With AM05, we obtain for Zn2SeTe (space group P3m1, No. 156) a CBM effective mass of 0.11 m_e.